Computed values

Calculations on Cs8AgAuBr6 (Immm) with hybrid DFT (HSE06) yield a formation energy referenced to the Cmmm phases of Cs4AuBr3 and Cs4AgBr3 of 0.346 meV atom⁻¹.